{"compound": "gas-phase dissociative electron attachment e⁻ + Ti(NMe2)(OH) → Ti(OH) + NMe2⁻", "method": "CCSD(T)//ωB97X-D3(BJ)", "remark": "not checked against measurements; a ground state's spin is unsure", "thermochemical threshold Eth(0 K) [eV]": 3.39}
{"compound": "electron-induced cleavage of a free GaCl3(OH2) molecule into neutral GaCl3, the H2O⁺ fragment ion and 2 outgoing electrons", "method": "B2GP-PLYP-D3(BJ)//ωB97X-D3(BJ)", "remark": "not checked against measurements", "thermochemical threshold Eth(0 K) [eV]": 13.28}
{"compound": "electron-induced dipolar dissociation of gaseous TeCl(NCO) into Cl⁻ and Te(NCO)⁺", "method": "CCSD(T)//ωB97X-D3(BJ)", "remark": "not checked against measurements", "thermochemical threshold Eth(0 K) [eV]": 7.75}
{"compound": "the gas-phase dissociative electron attachment e⁻ + AlCl2(NHMe) → AlCl2 + NHMe⁻", "method": "PBE0-D3(BJ)//ωB97X-D3(BJ)", "remark": "not checked against measurements", "thermochemical threshold Eth(0 K) [eV]": 3.77}
{"compound": "the gas-phase dissociative electron attachment e⁻ + SbH2Me → SbH2⁻ + CH3", "method": "B2GP-PLYP-D3(BJ)//ωB97X-D3(BJ)", "remark": "not checked against measurements", "thermochemical threshold Eth(0 K) [eV]": 1.08}
{"compound": "dissociative electron attachment to gas-phase GeHI2 yielding H⁻ and GeI2", "method": "CCSD(T)//ωB97X-D3(BJ)", "remark": "not checked against measurements", "thermochemical threshold Eth(0 K) [eV]": 0.78}
{"compound": "free-electron attachment to gas-phase La(OH) producing the atomic lanthanum anion and neutral OH", "method": "ωB97M-V//ωB97X-D3(BJ)", "remark": "not checked against measurements; an atom's spin-orbit lowering may be too small", "thermochemical threshold Eth(0 K) [eV]": 5.18}
{"compound": "gas-phase dissociative electron attachment e⁻ + In(MeCp)Me → In(MeCp)⁻ + CH3", "method": "ωB97M-V//ωB97X-D3(BJ)", "remark": "not checked against measurements", "thermochemical threshold Eth(0 K) [eV]": 0.51}
{"compound": "gas-phase dissociative electron attachment e⁻ + As(iPr)Cl2 → As(iPr)Cl + Cl⁻", "method": "PBE0-D3(BJ)//ωB97X-D3(BJ)", "remark": "not checked against measurements", "thermochemical threshold Eth(0 K) [eV]": -0.18}
{"compound": "gas-phase dissociative ionization e⁻ + Cu(acac)(OH2) → Cu(OH2) + acac⁺ (rearranged) + 2 e⁻", "system": "acac: acetylacetonato", "method": "r2SCAN-D4//ωB97X-D3(BJ)", "remark": "not checked against measurements", "thermochemical threshold Eth(0 K) [eV]": 12.36}
{"compound": "gas-phase electron-impact dissociative ionization e + HSO2 → S(O)H⁺ + O + 2e", "method": "PBE0-D3(BJ)//ωB97X-D3(BJ)", "remark": "not checked against measurements", "thermochemical threshold Eth(0 K) [eV]": 14.03}
{"compound": "appearance of Cl⁺ from gaseous GeCl2I under electron impact (co-products: GeClI + 2 e⁻)", "method": "r2SCAN-D4//ωB97X-D3(BJ)", "remark": "not checked against measurements", "thermochemical threshold Eth(0 K) [eV]": 15.30}